Compound; System; Method; Remark; Through-thickness strain in the middle of the film relative to bulk strained to the same in-plane lattice [%]; Average out-of-plane polar displacement of cations relative to anions in the bulk [angstrom]
a shorted capacitor of tetragonal (P4mm) PbTiO3 (001) between SrO-ended SrRuO3(001) electrodes; 17 cation planes thick, ending in TiO2, at -3% biaxial strain, cubic perovskite SrRuO3 strained to fit the film, abrupt single-domain model; r2SCAN+rVV10; not checked against measurements; -4.2; 0.60